Computed values

Formula, Space group, System, Theory, Calculated band gap [eV]
Ba3SrNb2O9, P-3m1, +4.5% shear strain between [1-100] and [11-20], HSE06@PBE, 4.79